The (010) surface plane of AlCoNb (space group Pnma) (7.7 Å thick layer) was studied in MS0 (remark: doubtful: it includes the strain energy of another functional's geometry), where its surface formation energy equals 2.32 J/m2.